First-principles data

We ran LAK on r²SCAN geometries on an O atom (bonded to 4 In at 2.18 to 2.35 Å) in amorphous In-Ga-O with In:Ga = 3:1 (quenched, defect-free, sample ID 6) (remark: such values missed their lab check; a learned potential made the glass; the sign means little, as η is near 1) and found that its C_Q (e²qQ/h) of ¹⁷O is 2.29 MHz.
When a Mo(Al) center in AlSc [Pm-3m, No. 221] is calculated with DFT-r2SCAN (remark: not checked against measurements), the heat of solution of molybdenum (references: bulk Mo and bulk Al) is 0.04 eV.
When the Y(Zr)-Sc(Hf) complex in HfO4Zr [Pc, No. 7] (polar orthorhombic phase, Hf and Zr in alternate (001) planes, charge -1, spin 1/2, about C1 symmetry, nucleus: Hf with 7 O at 2.04 to 2.22 Å, 2.17 Å from the atom with the most spin) is calculated with PBEsol on HSE06 geometries (remark: this charge is never the stable one; the isotropic part lacks core polarization), the isotropic component of the ¹⁷⁷Hf hyperfine tensor is -14.9 MHz and the ¹⁷⁷Hf anisotropic hyperfine parameter b (A∥ = a + 2b) is -0.37 MHz.
When the Li(i)-Ba(Hf) complex in monoclinic HfO2 (charge 0, spin 1/2, about C1 symmetry, nucleus: O with 3 Hf at 2.04 to 2.12 Å, 2.63 Å from the atom with the most spin) is calculated with DFT-HSE06 (remark: this charge is never the stable one), the isotropic part of the ¹⁷O hyperfine tensor is -7.26 MHz, the ¹⁷O anisotropic HFCC A_aniso (A∥ = A_iso + 2A_aniso) is -4.72 MHz, the e²qQ/h for ¹⁷O is -0.72 MHz, the nuclear quadrupole coupling asymmetry η is 0.62, the Voronoi spin population of the atom is 0.025 electrons and the atomic s spin population ρ_s (PAW sphere) is 0.001 electrons.
When a Cl atom (bonded to Si, and to Ti of the surface; Cl-Si 2.17 Å, Cl-surface Ti 2.71 Å) of intact adsorbed SiMeCl3 on pristine TiN(100) (θ = 0.86 nm⁻²) is calculated with r²SCAN ΔSCF on r²SCAN+rVV10 geometries (remark: not checked against measurements; at best metastable, as a reacted form is lower), the core-level Cl 2p3/2 binding-energy shift (relative to Cl bonded to Si in gaseous SiMeCl3, after adding the adsorbate-free surface's work function) is -3.39 eV, the initial-state part of the Cl 2p3/2 shift (relative to Cl bonded to Si in gaseous SiMeCl3, after adding the adsorbate-free surface's work function) is -0.87 eV and the final-state (screening) part of the Cl 2p3/2 shift (relative to Cl bonded to Si in gaseous SiMeCl3, after adding the adsorbate-free surface's work function) is -2.52 eV.
We ran DD-r²SCAN on a Pd(Zr) center in m-O2Zr (net magnetization 0 μB (q = 0), 1 μB (q = -1)) and found that its mass-weighted structural difference ΔQ = (Σ m_i ΔR_i²)^½ between charge states 0 and -1 is 1.96 amu^½ Å and its ΔR_max between charge states 0 and -1 is 0.24 Å.
When the band of the bend of CH bonded to two C and Ru (mixed with the skeletal bend at CH bonded to two C and Ru; the 4th highest in wavenumber of 4 such; 6 modes per cell) at the reacting site after the step N-H* + Ru(EtCp)(dmpd) → N-Ru(EtCp)* + Hdmpd (dmpd = 2,4-dimethylpentadienyl) on β-Si3N4(0001) with NH2 and NH coverages of 6.0 and 6.0 nm⁻² (cell area 1.5 nm²) is calculated with r²SCAN+rVV10 (remark: not checked against measurements; the product may have lower forms), the IR band intensity per simulation cell (electric field along the surface normal) is 37 km/mol.
When the H(i)-N(As) complex in zinc-blende AsGa [F-43m, No. 216] (μ_tot(q = 0) = 1 μB, μ_tot(q = -1) = 0 μB, q = -1 in a metastable atomic configuration) is calculated with DFT-r2SCAN (remark: one charge would lose its carrier to a band; such values missed their lab check), the emission FWHM at 0 K for hole capture in charge state -1 is 0.17 eV.
We ran DFT-HSE06 on the V(O)-Hf(La) complex in hexagonal La2O3 (lowest-energy configuration for each charge state) (remark: not checked against measurements) and found that its formation energy shift per percent of tensile biaxial (001) strain, q = +3, at E_F = E_V is 155 meV/%, its lowest slope of formation energy vs. tensile strain among defect orientations, uniaxial stress along [100], charge +3, Fermi level at the valence band maximum is 24 meV/% and its strain coefficient of the formation energy (tension positive) for uniaxial loading along [100] with free lateral relaxation, most positive over orientations, charge +3, Fermi level at E_V is 30 meV/%.
We ran optB88-vdW on rev-vdW-DF2 geometries on an ordered monolayer of the sulfonic acid C4H10O3S (R-SO3H → RSO3* + ½ H2, R = butyl) on clean Ir(111) (remark: not checked against measurements; a thicker slab probably binds a little more strongly; a small difference, which magnifies errors) and found that its reaction energy per additional molecule as coverage goes from 3.93 to 4.49 nm⁻² (negative if favourable) is -1.4 eV and its reaction energy per additional molecule as coverage goes from 4.49 to 5.24 nm⁻² (negative if favourable) is -0.4 eV.
We ran PBEsol on HSE06 geometries on the Sn(C)-O(C) complex in diamond (C) (charge -1, spin 1/2, about C1 symmetry, nucleus: C with 3 C at 1.48 to 1.50 Å and 1 Sn at 2.52 Å, with the most spin) and found that its carbon-13 contact hyperfine coupling is 105 MHz, its anisotropic ¹³C HFC A_aniso (A∥ = A_iso + 2A_aniso) is 62.4 MHz and its Voronoi spin population of the atom is 0.520 electrons.
We ran r²SCAN+rVV10 on a Si dangling bond (backed by three Si) near the interface of HfO2 on Si(001) (0.6 Å into the Si from interface 1, the upper (001) face of Si against HfO2, total charge 0, reaction: Si-F + H2O → Si-OH + HF) (remark: one path at one site in one model; the bonds that change differ from those named; an end point may not be fully relaxed; not checked against measurements) and found that its forward reaction barrier is 0.93 eV.
When the adsorbed F atom on suspended monolayer SnSe with the puckered, black-phosphorus-like structure is calculated with rev-vdW-DF2 (remark: a carrier spreads over the cell; one charge is never the lowest in HSE06 (negative U); its spin or shape changed in this method; such values missed their lab check), the (+/0) donor level above the valence band is -0.02 eV, the (+/0) donor level below the conduction band is 1.03 eV, the (+1/0) charge transition level relative to the vacuum level is -4.55 eV, the (0/-) acceptor level above the valence band is 0.22 eV, the (0/-) acceptor level below the conduction band is 0.79 eV and the (0/-1) charge transition level relative to the vacuum level is -4.31 eV.
When a Ti atom (in Cl3Ti; bonded to 3 Cl, and to O of the surface) of the adsorbed product of the step O-H* + TiCl4 → O-TiCl3* + HCl on amorphous Al2O3 with 7.2 OH groups/nm² (θ = 0.90 nm⁻²) is calculated with PBEsol ΔSCF on r²SCAN+rVV10 geometries (remark: its lab check passed, but had no case like this; one small patch, and a learned potential made the glass; the surface is metastable, as it has a lower form; its calibration, in a metal, may not carry over; the product may have lower forms; less sure, as electrons probably drifted into a level that the hole pulls down; less sure for a transition metal in a compound), the E_B(Ti 2p3/2) (adsorbate-free surface E_vac = 0, calibrated to one experimental line) is 462.45 eV.
When the N(O)-Li(Ga) complex in β-Ga2O3 [C2/m, No. 12] (charge 0, spin 1/2, on the O site with 3 Ga at a mean 1.91 Å and the Ga site with 6 O at a mean 2.00 Å, about C1 symmetry, nucleus: N with 1 O at 1.36 Å and 2 Ga at 1.94 to 2.11 Å, part of the defect and with the most spin) is calculated with DD-PBE0 on HSE06 geometries, the a_iso(¹⁴N) is 37.8 MHz, the axial part b of the ¹⁴N hyperfine interaction (A∥ = a_iso + 2b) is 38.2 MHz, the e²Qq/h (¹⁴N) is -5.22 MHz and the Voronoi spin population of the atom is 0.725 electrons.
We ran r²SCAN+rVV10//rev-vdW-DF2 on SiH2I2(ad) → SiH2I(ad) + I(ad) on Co/Si-terminated CoSi(100) precovered with 8.5 × 10¹⁴ Cl atoms/cm² (surface cell area 1.17 nm²) (remark: the same calculation in rev-vdW-DF2 missed its lab check on clean surfaces' barriers; the saddle has no imaginary mode on a rigid slab; the surface itself rearranges; the layer rearranges into a higher form than its reference, and a lower one may exist; the barrier may be too low, as DFT didn't follow the whole path; the slab's lower magnetic state isn't used) and found that its saddle-point energy with respect to the gaseous reactant is 1.99 eV.
When W substituting for Cu at the Σ5 (210)[001] symmetric tilt grain boundary in fcc Cu (one W atom per 0.14 nm² of boundary, pulled along its normal at 0 K with the lateral lattice held, 30-site bicrystal 3.6 Å across at its narrowest with boundaries 12 Å apart, strain counted from the clean bicrystal's length, tension positive) is calculated with RPBE, the tensile stress at 0% strain is -2.4 GPa, the tensile stress at 3% strain is 2.9 GPa, the tensile stress at 6% strain is 7.3 GPa, the tensile stress at 9% strain is 10.7 GPa, the tensile stress at 12% strain is 13.2 GPa and the tensile stress at 15% strain is 14.9 GPa.
When an O atom (of a hydroxyl; neighbours Ga at 1.95 Å (which has 5 O), Ga at 2.18 Å (5 O); H at 0.965 Å; 0.97 Å from the defect) at interstitial H (charge -1; as a hydroxyl; nearest metals Ga at 2.6 Å, Ga at 2.7 Å, Ga at 2.8 Å, Ga at 2.9 Å and Ga at 3.0 Å) in amorphous In-Ga-O with In:Ga = 1:5 is calculated with LAK ΔSCF on r²SCAN geometries (remark: a learned potential made the glass; metals trap two of the electrons, and in HSE06 such forms are almost never as stable as charge +1; includes a lasting rearrangement of the glass; without the cell's charged background, about 0.2 eV higher per unit of positive charge), the ΔE_B(O 1s) with respect to the pristine-film O average is 0.44 eV.
We ran DFT-HSE06 on an H interstitial near the interface of pseudomorphic In0.5Ga0.5As with InP(001) (d = 7.0 Å from interface 1 into InP, 1 P bond(s) for q = +1, 1 In bond(s) for q = -1) (remark: one site in one model; one charge is only metastable; its depth differs with its charge; this method missed its lab check; includes rebonding) and found that its defect transition level above the valence band of In0.5Ga0.5As for charge 0 → -1, without lattice relaxation after the transition is 1.39 eV, its reorganisation energy released in charge state -1 after vertical charge transition from 0 is 0.87 eV and its mass-weighted atomic displacement on charge capture or emission, ΔQ (0/-1) is 8.3 amu^½ Å.
We ran rev-vdW-DF2 on an ordered monolayer of the sulfonic acid C6H6O3S (R-SO3H → RSO3* + H*, R = phenyl, H* on a surface anion) on bare rutile GeO2(110) (packing density 2.8 molecules/nm², 1 per supercell) (remark: this kind of calculation missed its lab check; sensitive to the slab's thickness; such changes were mostly too negative) and found that its coating-induced work function change Δφ from the vacuum level shift under flat-band conditions is -2.41 eV.
We ran rev-vdW-DF2//r²SCAN+rVV10 on the reaction Cl(g) → Cl(surface) on clean Au(111) surface after uptake of 20.6 Cl atoms/nm² (0.87 nm² surface cell) (remark: r2SCAN+rVV10 missed its lab check; a lower structure may exist; a rebuilt layer, which a real surface needn't reach) and found that its integral reaction energy at this coverage, averaged from zero coverage is -2.04 eV.
We ran ωB97X-D3(BJ) on the transition state of the gas-phase protolysis Ru(C2H5)Cp(CO)2 + CH3OH → Ru(CH3O)Cp(CO)2 + C2H6 (S = 0 pathway, step 1 of 2) and found that its H-C bond distance (bond that forms during the reaction) is 1.44 Å and its Mayer bond index of the H-C bond that the reaction creates is 0.38.
We ran ωB97M-V/SMD//B3LYP-D4 on the aqueous cleavage of the Si-Si bond of SiH(OSiH3)2-SiH3 (a cluster model of silicon's native oxide) by OH⁻ with N(CH3)4⁺ (microsolvated by 3 additional H2O, c(preassociated etchant) = 1 mol/L, associative path) (remark: this method missed its lab check) and found that its Gibbs free energy of association of the separated reactants into the reactant complex at 25 °C is 25.0 kJ mol⁻¹, its G(TS1) − G(separated reactants) for Si–O bond formation with H transfer at 25 °C is 28.9 kJ mol⁻¹, its free energy of intermediate 1 (adduct) at 25 °C with respect to the separated reactants is -12.0 kJ mol⁻¹, its free energy of the second transition state (Si–Si bond breaking) with respect to the isolated reactants at 25 °C is -0.8 kJ mol⁻¹, its ΔG(separated reactants → Int2) at 25 °C, with the bond cleaved and a new substituent on the central atom is -29.0 kJ mol⁻¹ and its ΔG(TS3, H transfer) vs. separated reactants at 25 °C is -27.3 kJ mol⁻¹.
We ran transition-state theory on RPBE//r²SCAN+rVV10 on the etch step (*Ge)3GeBr + HCl(g) → (*Ge)2GeBrCl + *GeH (HCl breaking the Ge-Ge back bond) on Ge(111), with one H on each top Ge atom (1.25 nm² cell) (remark: r2SCAN+rVV10 missed its lab check on barriers) and found that its base-10 logarithm of the forward rate per unoccupied site in s⁻¹, from the gas at 1 Torr, 25 °C is -35.8, its base-10 logarithm of the forward rate per unoccupied site in s⁻¹, from the gas at 1 Torr, 250 °C is -19.1 and its base-10 logarithm of the forward rate per unoccupied site in s⁻¹, from the gas at 1 Torr, 600 °C is -10.2.